First-principles data

amorphous SiO2 with 4.1 OH per nm², reaction OH* + nPrCOOH → C4H7O2* + H2O (nPrCOOH = butanoic acid), 1.45 nm² cell; rev-vdW-DF2//r²SCAN+rVV10 (remark: not checked against measurements; one patch of a glass that a learned potential made; the slab has a lower form); reaction energy before product desorption, relative to the separated reactants -0.63 eV; reaction energy from the separated reactants to the separated products -0.03 eV; gaseous product desorption energy 0.61 eV
dissociation of SiBrI* into SiI* and Br* on Si-terminated hexagonal MoSi2(10-11); rev-vdW-DF2 (remark: not checked against measurements; the surface itself rearranges); reaction energy relative to isolated adsorbed species, without coadsorbate interactions -0.51 eV
amorphous TiO2 with 4.1 OH/nm², reaction O-H* + MoOF4 → O-MoOF3* + HF, cell footprint 1.46 nm²; optB88-vdW//r²SCAN+rVV10 (remark: not checked against measurements; one patch of a glass that a learned potential made); reaction energy before product desorption, relative to the separated reactants -0.85 eV; reaction energy from the separated reactants to the separated products -0.38 eV; ΔE_rxn (separated reactants → separated products, surface annealed) -0.43 eV; gaseous product desorption energy 0.47 eV
2×1-reconstructed Si0.5Ge0.5(100) surface, one H per dimer atom, etch step H(g) → H (on its neighbour Si), with the surface's Ge-Si parted (the first reaction of H• near the Ge-Si dimer bond of (*Si)2(*SiH)GeH), starting geometry around one Si atom: Si-H bond of 1.49 Å, Si-Ge bonds of 2.38, 2.39 and 2.44 Å, in a cell of 1.22 nm²; r²SCAN+rVV10 (remark: not checked against measurements; one random arrangement of the alloy); reaction energy relative to the separated reactants -1.21 eV
SiHCl* → SiCl* + H* on Co(0001); r²SCAN+rVV10//rev-vdW-DF2 (remark: not checked against measurements); reaction energy relative to isolated adsorbed species, without coadsorbate interactions -0.49 eV
Si-precovered Mo(110) (16.9 × 10¹⁴ Si cm⁻²): N2* → 2 N*, 1.12 nm² of surface per periodic cell; optB88-vdW//rev-vdW-DF2 (remark: not checked against measurements); reaction energy relative to isolated adsorbed species, without coadsorbate interactions -1.68 eV
the reaction CCOH* → CCO* + H* on Ru(10-15); RPBE//rev-vdW-DF2 (remark: not checked against measurements); reaction energy relative to isolated adsorbed species, without coadsorbate interactions -0.28 eV
reaction Ir(acac)(CO)2* + H* → Ir(CO)2* + Hacac* on Si-terminated IrSi(011) (axes b < a < c), Hacac: acetylacetone (enol), acac: acetylacetonate; rev-vdW-DF2 (remark: this method puts whole depositions too far uphill); reaction energy relative to isolated adsorbed species, without coadsorbate interactions -0.85 eV
bond cleavage in Mo(NH3)F2* yielding Mo(NH3)F* and F* on the Mo/N-terminated (001) facet of β-phase Mo2N; r²SCAN+rVV10//rev-vdW-DF2 (remark: this method puts whole depositions too far uphill); reaction energy relative to isolated adsorbed species, without coadsorbate interactions 0.65 eV
the reaction BH2OC(CH3)(CHC(CH3)(O))* → BHOC(CH3)(CHC(CH3)(O))* + H* on Ir(111); r²SCAN+rVV10//rev-vdW-DF2 (remark: not checked against measurements); reaction energy relative to isolated adsorbed species, without coadsorbate interactions 0.02 eV
O loss from WO(N(CH3)2)* on the W(110) facet giving W(N(CH3)2)* + O*; RPBE//rev-vdW-DF2 (remark: this method puts whole depositions too far uphill); reaction energy relative to isolated adsorbed species, without coadsorbate interactions 0.51 eV
amorphous Y2O3, reaction Y-O + H2O → Y-OH + H-O of one molecule with one Y-O bond, at one 2.18 Å bond picked as typical, with the attacked Y bonded to 6 O, and the leaving O to 5 Y at angles of 85°, 103°, 118° and 150° to the bond; r²SCAN+rVV10 (remark: this method missed its lab check on reaction energies; a learned potential made the glass; other bonds change too; the search is unsure in glasses with a metal; the molecule falls apart with no barrier; the attacked bond doesn't fully break); energy of reaction from the separated gas molecule and glass, negative when energetically favored -1.47 eV